DFT results

formula  space group  case  method  remark  lowest Γ-point phonon frequency excluding acoustic modes (imaginary reported as negative) [1/cm]
ordered Si₀.₅Ge₀.₅  No. 1  at a pressure of 2.5 GPa  SevenNet-0 (machine-learned potential)  doubtful  83.19